DFT results

PBE+D3(BJ) predicts that As4 Ga3 In2 P1(100) surface (space group I-4m2) (6.1 Å thick film) has an ionization energy of 4.9 eV. HSE06@PBE gives M'-yttrium tantalate(010) surface (16.3 Å thick film) an ionization energy of 8.8 eV. PBEsol predicts that the (11-20) surface of GaInAsBi (space group P3m1) (4.3 Å film) has an ionization energy of 4.9 eV. PBE0@PBE predicts that a (110) film of GaN (about 11 Å thick, with In for the outermost Ga) has an ionization energy of 5.8 eV.